NH2- and NH-covered beta-phase Si3N4(0001) (6.0 and 6.0 per nm², respectively), N atom (in BCl2H5HfN3; bonded to H, B and Hf; donating an H bond to N) of the adsorbed product of the step Hf-N-H* + BCl3 → Hf-N-BCl2* + HCl (earlier: HfCl4 binds at N-H and loses Cl as HCl, then NH3 replaces the grafted group's Cl with NH2, releasing HCl (three times)), coverage 0.67 per nm² / r²SCAN+rVV10 (remark: the product may have lower forms) / bond length N-H 1.01 Å / bond length N-B 1.46 Å / bond length N-Hf 2.02 Å / hydrogen-bond length from H to its acceptor (donated to N) 2.16 Å / height above the adsorbate-free surface's top heavy atom 1.3 Å
α-cristobalite SiO2(101) with 4.9 Q³ silanols/nm², N atom (in C6H19N3Sb; bonded to H, 2 C and Sb) of reacted Sb(NMe2)3 (turned into C6H19N3Sb (with H from the slab, on O)), coverage 0.61 per nm² / r²SCAN+rVV10 (remark: other products may be lower) / bond length N-H 1.02 Å / shortest bond length N-C 1.46 Å / longest bond length N-C 1.48 Å / bond length N-Sb 2.33 Å / height above the adsorbate-free surface's top heavy atom 1.7 Å